lithium gallium germanide (LiGaGe) (F-43m) / DFT (r2SCAN) / bulk modulus 57 GPa
HfOTe (P3m1), (11-20) surface, 7.1 Å film / DFT (PBEsol) / calculated band gap 1.48 eV
ordered Ga0.25Al0.75As0.5P0.5 (Pm) / SevenNet-0 (machine-learned potential) / formation enthalpy -0.52 eV per atom
PbSnO2 (P4mm), sheet, 3 layers / DFT (r2SCAN) / calculated band gap 0.22 eV